Calculations on the (110) surface of Zr6RuO (P-1) with DFT (r2SCAN) yield a work function of 3.17 eV. Calculations on the (111) surface of HfMo7 (C2/m) with DFT (r2SCAN) yield a work function of 3.85 eV. With DFT (r2SCAN), we obtain for Y$_{6}$Hf$_{12}$Ga$_{4}$N$_{9}$(101) (No. 12) a work function of 3.56 eV. With DFT (r2SCAN), we obtain for Os$_{2}$IrP$_{6}$(102) (No. 58) a work function of 5.09 eV. Calculations on Cs$_{2}$NiPt$_{3}$Ge$_{4}$(010) (No. 21) (non-spin-polarized) with DFT (PBEsol) yield a work function of 1.08 eV. With DFT (r2SCAN), we obtain for ZrAsP(20$\bar{1}$) (No. 12) a work function of 5.26 eV. With DFT-LDA, we obtain for MoBeB(10$\bar{1}$2) (No. 194) a work function of 5.01 eV. With DFT (r2SCAN), we obtain for CaZrSb$_{2}$(01$\bar{1}$1) (No. 164) a work function of 3.25 eV. Calculations on Ni$_{2}$Pt$_{7}$(019) (No. 71) with DFT (r2SCAN) yield a work function of 5.44 eV. With DFT (r2SCAN), we obtain for the (101) surface of TaGa3 (I4/mmm) a work function of 4.35 eV. Calculations on the (0001) surface of Mo13N24 (P-6m2) with r2SCAN+rVV10 yield a work function of 7.10 eV. With DFT (r2SCAN), we obtain for BaPdPtTlIn(111) (No. 129) a work function of 3.34 eV. With DFT (r2SCAN), we obtain for the (010) surface of Cu3Al2 (Cmcm) a work function of 4.53 eV. With r2SCAN+rVV10, we obtain for La$_{4}$LuON$_{4}$(100) (No. 12) a work function of 2.57 eV. Calculations on CsMo$_{2}$O$_{6}$(101) (No. 65) with DFT (r2SCAN) yield a work function of 3.27 eV. Calculations on MoRe$_{2}$B(010) (No. 63) with DFT (r2SCAN) yield a work function of 5.02 eV.